Simulation summary

crystal, system, functional, remark, ⁷¹Ga quadrupole coupling C_Q (eQV_zz/h) [MHz], quadrupolar asymmetry parameter η_Q
"InGaZnO4 (amorphous, low density, 5.24 g/cm³)", "Ga atom (bonded to 4 O; 3.33 Å from the defect) at an O vacancy (charge +2; the missing O was bonded to 2 In and 2 Zn; nearest metals Zn at 2.3 Å, In at 2.5 Å, Zn at 3.1 Å, Ga at 3.3 Å and In at 3.3 Å)", r²SCAN, such values missed their lab check; a learned potential made the glass, 13.7, 0.22
am-Ga2O3, "Ga atom (bonded to 4 O; 3.27 Å from the defect) at interstitial H (charge -1; as a hydroxyl; nearest metals Ga at 2.2 Å, Ga at 2.7 Å, Ga at 3.0 Å, Ga at 3.2 Å and Ga at 3.3 Å)", r²SCAN, "such values missed their lab check; a learned potential made the glass; metals trap two of the electrons, and in HSE06 such forms are almost never as stable as charge +1; includes a lasting rearrangement of the glass", -16.6, 0.46